Within r²SCAN, CrGeO4 (space group Cmmm, no. 65) is found to have a mass per unit volume of 5.54 g/cm³, an E_hull (compound itself excluded from the hull) of 34 meV/atom and a cohesive energy of 5.09 eV atom⁻¹.